Simulation summary

1. wurtzite AlN in P63mc: revPBE directional harmonic mean hole mass ⟨1/m_h*⟩⁻¹ 0.664 m₀
2. LaOF in R-3m, on the lattice of YOF: PBEsol directional harmonic mean hole mass ⟨1/m_h*⟩⁻¹ 2.014 m₀
3. strontium zinc nitride (Sr₂ZnN₂) in I4/mmm: PBE (remark: doubtful) directional harmonic mean hole mass ⟨1/m_h*⟩⁻¹ 0.783 m₀
4. ordered NaBr₀.₅Cl₀.₅ in P4/mmm: rSCAN directional harmonic mean hole mass ⟨1/m_h*⟩⁻¹ 1.141 m₀, energy of mixing ΔE_mix (reference states: NaCl and NaBr, both in space group Fm-3m) 12.79 meV atom⁻¹
5. cubic perovskite CsCdF3 in Pm-3m: r2SCAN (remark: doubtful) directional harmonic mean hole mass ⟨1/m_h*⟩⁻¹ 1.079 m₀
6. ringwoodite (magnesium orthosilicate), +1.6% uniaxial strain along [001]: PBEsol (remark: doubtful) directional harmonic mean hole mass ⟨1/m_h*⟩⁻¹ 6.005 m₀
7. Al3AsSb2 in P3m1, +3% uniaxial strain along [0001]: PBEsol directional harmonic mean hole mass ⟨1/m_h*⟩⁻¹ 0.164 m₀, E_strained − E_unstrained 7.388 meV atom⁻¹, uniaxial stress σ (positive in tension) 2.949 GPa
8. beryllium zinc sulfide (BeZnS₂) in P3m1, +2% uniaxial strain along [0001]: r2SCAN directional harmonic mean hole mass ⟨1/m_h*⟩⁻¹ 0.562 m₀
9. wurtzite ZnO in P63mc: LDA directional harmonic mean hole mass ⟨1/m_h*⟩⁻¹ 0.447 m₀ [expt.: hole mass 0.59 m_e (wurtzite, single value)]
10. rocksalt calcium sulfide in Fm-3m: PBE+D3(BJ) directional harmonic mean hole mass ⟨1/m_h*⟩⁻¹ 0.489 m₀
11. CaMg2Sb2 in P-3m1: GLLB-SC directional harmonic mean hole mass ⟨1/m_h*⟩⁻¹ 0.266 m₀
12. Al₂BGaN₄ in I-42m: AM05 directional harmonic mean hole mass ⟨1/m_h*⟩⁻¹ 0.609 m₀
13. GaP (gallium phosphide), -0.75% biaxial strain in the (001) plane: PBEsol directional harmonic mean hole mass ⟨1/m_h*⟩⁻¹ 0.209 m₀, E_strained − E_unstrained 1.123 meV atom⁻¹, average in-plane stress (tensile positive) -1.093 GPa [expt.: unstrained GaP (F-43m): hole mass 0.6 m_e (weighted average)]
14. cubic boron arsenide, +1.6% biaxial strain in the (111) plane, other dimensions held: optB88-vdW directional harmonic mean hole mass ⟨1/m_h*⟩⁻¹ 0.236 m₀, E_strained − E_unstrained 7.448 meV atom⁻¹, average in-plane stress (tensile positive) 5.145 GPa
15. InP (indium phosphide): rev-vdW-DF2 directional harmonic mean hole mass ⟨1/m_h*⟩⁻¹ 0.071 m₀ [expt.: hole mass 0.4 m_e (averaged)]
16. B1 strontium telluride, +1.6% biaxial strain in the (001) plane: GLLB-SC directional harmonic mean hole mass ⟨1/m_h*⟩⁻¹ 0.423 m₀
17. 2H-SnS2 in P-3m1, -1.5% biaxial strain in the (0001) plane, other dimensions held: PBE+D3 directional harmonic mean hole mass ⟨1/m_h*⟩⁻¹ 0.581 m₀, E_strained − E_unstrained 5.289 meV atom⁻¹, average in-plane stress (tensile positive) -2.489 GPa
18. antifluorite lithium telluride: PBE directional harmonic mean hole mass ⟨1/m_h*⟩⁻¹ 0.469 m₀, Voigt–Reuss–Hill shear modulus 18.59 GPa, E_VRH 45.03 GPa, single-crystal elastic constant C11 46.82 GPa, single-crystal elastic constant C12 15.57 GPa
19. indium aluminum phosphide (In₂AlP₃) in Imm2: revTPSS directional harmonic mean hole mass ⟨1/m_h*⟩⁻¹ 0.247 m₀
20. ordered KMgSb₀.₇₅P₀.₂₅ in I4mm: PBEsol (remark: doubtful) directional harmonic mean hole mass ⟨1/m_h*⟩⁻¹ 0.551 m₀
21. hexagonal zinc telluride in P6₃mc, at 1.5 GPa: GLLB-SC directional harmonic mean hole mass ⟨1/m_h*⟩⁻¹ 0.275 m₀ [expt.: ZnTe (F-43m) at ambient pressure: hole mass 0.68 m_e]
22. Ca₂MgWO₆ (calcium magnesium tungstate) in Fm-3m: TASK (remark: doubtful) directional harmonic mean hole mass ⟨1/m_h*⟩⁻¹ 1.094 m₀
23. BeH₂ (beryllium hydride) in P3₁21: r2SCAN directional harmonic mean hole mass ⟨1/m_h*⟩⁻¹ 4.745 m₀
24. NaInO2 in R-3m, +1% uniaxial strain along [0001], other dimensions held: LDA (remark: doubtful) directional harmonic mean hole mass ⟨1/m_h*⟩⁻¹ 1.401 m₀